* pristine molybdenum (110) substrate, O atom (bonded to C and Si, and to Mo of the surface) of intact adsorbed SiMe3(OEt), coverage = 0.89/nm2: PBEsol ΔSCF on r2SCAN+rVV10 geometries (remark: not checked against measurements) core-level O 1s binding-energy shift (relative to O bonded to C and Si in gaseous SiMe3(OEt), after adding the adsorbate-free surface's work function) 0.17 eV
* a-Al2O3 on a-SiO2, O atom (bonded to 1 Si at 1.59 Å and 1 Al at 1.71 Å with an angle of 119°; 2.7 Å from the defect's centre; 0.4 Å into the amorphous SiO2 from the interface) at an O vacancy (charge +2; 1.2 Å into the amorphous Al2O3 from the interface) in a stack: r2SCAN ΔSCF on HSE06 geometries (remark: atoms' shifts narrowly missed their lab check; one small model of the interface; includes a wider rearrangement of the stack) O 1s core-level shift (CLS) referenced to the same atom in the defect-free cell 0.40 eV
* low-density amorphous InGaZnO4 (5.53 g/cm³), O atom (neighbours Ga at 1.84 Å (which has 4 O), Zn at 1.96 Å (4 O), In at 2.16 Å (5 O), Zn at 2.18 Å (5 O)), pristine, quenched model 6: r2SCAN ΔSCF (remark: not checked against measurements; a learned potential made the glass) O 1s XPS binding energy shift vs. the mean over O atoms in the defect-free film 0.22 eV
* amorphous oxide with a metal composition of In:Ga:Zn = 2:1:1, O atom (neighbours Ga at 1.91 Å (which has 4 O), Zn at 1.96 Å (4 O), In at 2.24 Å (6 O), In at 2.33 Å (6 O); 2.3 Å from the defect) at an O vacancy (charge +2; the missing O was bonded to 1 In and 2 Ga; nearest metals In at 2.0 Å, Ga at 2.6 Å, Ga at 2.7 Å, Zn at 3.1 Å and Zn at 3.3 Å): HSE06 ΔSCF on r2SCAN geometries (remark: not checked against measurements; a learned potential made the glass; without the cell's charged background, about 0.2 eV higher per unit of positive charge) O 1s XPS binding energy shift vs. the mean over O atoms in the defect-free film 0.54 eV
* a-HfO2 on a-SiO2, O atom (bonded to 1 Si at 1.62 Å and 2 Hf at 2.18 to 2.21 Å; 0.6 Å into the amorphous SiO2 from the interface) in a stack: r2SCAN ΔSCF on HSE06 geometries (remark: atoms' shifts narrowly missed their lab check; one small model of the interface; includes this model's interface dipole) O 1s XPS peak shift towards higher binding energy from the average position inside the amorphous HfO2 0.80 eV
* SiO2 on Si0.75Ge0.25(110) pseudomorphic to Si, O atom (bonded to 2 Si at 1.61 to 1.71 Å with an angle of 130°; 2.7 Å from the defect's centre; 1.4 Å into the amorphous SiO2 from the interface) at interstitial H (charge -1; at the interface) in a stack: PBEsol ΔSCF on HSE06 geometries (remark: atoms' shifts narrowly missed their lab check; one small model of the interface) O 1s core-level shift (CLS) referenced to the same atom in the defect-free cell -0.65 eV, initial-state O 1s binding energy shift relative to the same atom in the defect-free structure -0.76 eV, final-state relaxation contribution to the O 1s BE shift vs. the same atom with no defect 0.11 eV
* SiO2 on the Si3N4 substrate, O atom (bonded to 2 Si at 1.67 Å and 1 Na at 2.37 Å; bonded to the added Na; 4.3 Å into the amorphous SiO2 from the interface) at interstitial Na (charge +1; 2.9 Å into the amorphous SiO2 from the interface) in a stack: r2SCAN ΔSCF on HSE06 geometries (remark: atoms' shifts narrowly missed their lab check; one small model of the interface) core-level shift (CLS) of O 1s from its mean binding energy inside the pristine (defect-free) amorphous SiO2 0.91 eV
* alpha-Al2O3 [R-3c], interstitial H next to interstitial O, charge +1, atom: O with 1 O at 1.46 Å and 2 Al at 1.86 to 1.99 Å, part of the defect: r2SCAN ΔSCF (remark: such values missed their lab check) E_B(O 1s) − E_B(O 1s, perfect crystal) 2.60 eV, initial-state term of ΔE_B(O 1s) (defective minus perfect crystal) 3.00 eV, screening contribution to the O 1s binding-energy shift with respect to the pristine crystal -0.40 eV
* (101)-oriented α-cristobalite SiO2 with a single-silanol surface concentration of 4.9 × 10¹⁴ cm⁻², O atom (in C3H9HfO3; bonded to C and Hf; accepting an H bond from O; one of 3 alike) of the adsorbed product of the step O-H* + Hf(OMe)4 → O-Hf(OMe)3* + MeOH, coverage = 0.61/nm2: PBEsol ΔSCF on r2SCAN+rVV10 geometries (remark: not checked against measurements; the product may have lower forms) O 1s core-level shift (CLS) from the O with bonded neighbors C and Hf in an isolated Hf(OMe)4 molecule 0.32 eV
* amorphous oxide with a metal composition of In:Ga:Zn = 1:3:6, O atom (neighbours Zn at 1.92 Å (which has 4 O), Zn at 2.00 Å (5 O), In at 2.02 Å (4 O); 2.41 Å from the defect) at an O vacancy holding one H (charge -1; as H on metal; the missing O was bonded to 1 Ga and 2 Zn; nearest metals Ga at 1.5 Å, Zn at 1.7 Å, Zn at 1.8 Å, Zn at 2.7 Å and Ga at 3.3 Å): r2SCAN ΔSCF (remark: not checked against measurements; a learned potential made the glass; metals trap two of the electrons, and in HSE06 such forms are almost never as stable as charge +1; without the cell's charged background, about 0.2 eV higher per unit of positive charge) O 1s XPS binding energy shift vs. the mean over O atoms in the defect-free film -0.67 eV
* SiO2/Si(001) (model 2), O atom (bonded to 2 Si at 1.61 to 1.62 Å with an angle of 159°; 3.5 Å from the defect's centre; 0.2 Å into the Si from the interface) at a Si dangling bond (backed by three O) (charge 0; spin moment 1 μB; 2.6 Å into the amorphous SiO2 from the interface) in a stack: r2SCAN ΔSCF on HSE06 geometries (remark: atoms' shifts narrowly missed their lab check; one small model of the interface; the mean of any spin-split line; includes this model's interface dipole) core-level shift (CLS) of O 1s from its mean binding energy inside the pristine (defect-free) amorphous SiO2 -1.13 eV
* periclase (MgO), B_Mg, charge +1, atom: O with 5 Mg at 2.00 to 2.06 Å, 2.9 Å from the defect: HSE06 ΔSCF on r2SCAN geometries (remark: such values missed their lab check) E_B(O 1s) − E_B(O 1s, perfect crystal) -0.39 eV